Computed values

| Crystal | Space group | System | Method | Remark | Result |
|---|---|---|---|---|---|
| AuLu2 | Pnma | r2SCAN-relaxed structure, b < a < c | GGA-PBEsol | - | average Fermi velocity 2.92 ×10⁵ m/s |
| clean β-Si3N4(0001) slab | - | Ru atom (bonded to H and 9 C, and to Si of the surface) of intact adsorbed RuCp2, surface coverage 0.67 nm⁻² | PBEsol ΔSCF on r2SCAN+rVV10 geometries | not checked against measurements; the surface is metastable, as it has a lower form; partly dissociated, with a bond stretched by over 18%; less sure, as electrons probably drifted into a level that the hole pulls down; less sure for a transition metal in a compound | core-level Ru 3d5/2 binding-energy shift (relative to Ru bonded to 10 C in gaseous RuCp2) 1.55 eV |
| solid CH3NOSi (SMILES O=C=N[SiH3]) | - | crystal of discrete molecules packed in Pnma, primitive cell of 4 f.u. | rev-vdW-DF2 | - | average Si-N bond distance 1.742 Å; nearest Si–N distance between neighboring molecules 3.21 Å; nearest Si–C distance between neighboring molecules 3.51 Å; nearest Si–O distance between neighboring molecules 3.25 Å |
| gaseous SeH(vinyl) | - | name: hydrido(vinyl)selenium | PBE0-D3(BJ)//ωB97X-D3(BJ) | not checked against measurements | vertical IE 8.54 eV; adiabatic IP 8.44 eV |
| non-crystalline InGaZnO4 | - | reaction Zn-O + HF → Zn-F + H-O of one molecule with one Zn-O bond, averaged over 3 representative bonds | r2SCAN+rVV10 | this method missed its lab check on reaction energies; a learned potential made the glass; the search is unsure in glasses with a metal; many such bonds gave no path; at some sites the attacked bond doesn't fully break; at some sites it includes a lasting rearrangement of the glass | ΔE_rxn (vs. free molecule + empty glass, negative = favourable) -0.23 eV |
| AlNi | Pm-3m | randomly distributed substitutional Al on Ni sites, c = 11.8/100 per lattice site, or 24% relative to Ni sites only | r2SCAN on PBEsol geometries | a cell changed shape, which a film might not allow | DOS at EF 0.28 states/(eV atom) |
| YF3(010) | - | reaction Y(acac)2* + F* → Y vacancy + YF(acac)2(g) at a top Y atom (originally bonded to 8 F), 1.66 nm² cell | HSE06-D3(BJ)//r2SCAN+rVV10 | not checked against measurements; a state may be metastable | E_des of the etch product 4.84 eV |
| reaction Ru(EtCp)(dmpd)* + O* → Ru(EtCp)* + CH3C(CH2)CHC(CH2)(CH3)O* on Ru(10-15) | - | dmpd: 2,4-dimethylpentadienyl | rev-vdW-DF2 | this method puts whole depositions too far uphill | ΔEr (each adsorbed species calculated separately) -0.66 eV |
| rutile GeO2 | - | H-N pair (H_i–N_O), charge 0, atom: Ge with 5 O at 1.87 to 1.95 Å and 1 N at 1.92 Å, 1.9 Å from the defect | HSE06 ΔSCF on r2SCAN geometries | such values missed their lab check | EB(Ge 2p) − EB(Ge 2p, perfect crystal) -0.21 eV |
| amorphous SiO2 with 4.1 OH per nm² | - | pinacolborane adsorbed, 1.45 nm² cell, gas at 10 Pa | transition-state theory on r2SCAN+rVV10 | not checked against measurements; one patch of a glass that a learned potential made; the slab has a lower form | log₁₀ of the equilibrium fractional surface coverage of the undissociated molecule at 250 °C, reactions excluded -4.3 |
| amorphous Ga-Zn mixed oxide with a molar Ga-to-Zn ratio of 1:2 | - | Ga atom (neighbours O at 1.89, 1.96, 1.98 and 2.08 Å; H at 1.63 Å; nearest metal Ga at 2.96 Å; 1.63 Å from the defect) at an O vacancy holding one H (charge -1; as H on metal; the missing O was bonded to 1 Ga and 3 Zn; nearest metals Zn at 1.5 Å, Zn at 1.6 Å, Zn at 1.8 Å, Zn at 2.0 Å and Zn at 3.3 Å) | HSE06 ΔSCF on r2SCAN geometries | not checked against measurements; a learned potential made the glass; metals trap two of the electrons, and in HSE06 such forms are almost never as stable as charge +1; without the cell's charged background, about 0.2 eV higher per unit of positive charge | Ga 2p core-level binding energy shift relative to the Ga average in the defect-free film 0.02 eV |
| amorphous In-Ga-Zn-O (In:Ga:Zn = 1:4:1) | - | Ga atom (neighbours O at 1.82, 1.87 and 1.94 Å; H at 1.56 Å; nearest metal Zn at 3.02 Å; 1.56 Å from the defect) at an O vacancy holding two H (charge +2; as one H on metal and a hydroxyl; the missing O was bonded to 3 Ga; nearest metals Ga at 1.8 Å, Ga at 2.4 Å, Ga at 2.8 Å, Ga at 2.9 Å and Ga at 3.1 Å) | HSE06 on r2SCAN geometries | such values missed their lab check; a learned potential made the glass; the sign means little, as η is near 1 | ⁷¹Ga quadrupole coupling constant (C_Q) -26.4 MHz; η (EFG) 0.97 |